We ran PET-MAD-S 1.6 (machine-learned potential) on Ga3BP4 (P-43m) and found that its bulk modulus is 95 GPa. We ran SevenNet-l3i5 (machine-learned potential) on Y₄Ni₃PtSb₄ (#215) and found that its bulk modulus is 99 GPa. We ran DFT-PBEsol on ScInSiGeO7 (P1) and found that its bulk modulus is 142 GPa. We ran Stillinger-Weber (force field) on Zn₃CdTeSe₃ (#160) and found that its bulk modulus is 65 GPa.